Calculated properties

r²SCAN predicts that the (110) 180° domain wall in orthorhombic Pca21 HfO2 (a twin that exchanges a and b, by the operation (b,-a,-c)) (remark: not checked against measurements; the cell's two walls differ) has a domain wall energy per unit area of 539.4 mJ/m² and an Em of the whole wall for one step, with O retained in its cation tetrahedron of 130.3 mJ/m².
HSE06 on r²SCAN+rVV10 geometries predicts that the (010) 180° domain wall in orthorhombic Pca21 ZrO2 (with the tetragonal pattern reversed and the polar layers shifted by half a cell, strained across the polar axis by -3% along a and 0% along b) (remark: not checked against measurements) has a domain wall energy per unit area of 321.2 mJ/m².